When Pb2SSe (R-3m) is calculated with PBEsol, the total energy with respect to the Pmn21 structure is -8.05 meV per atom.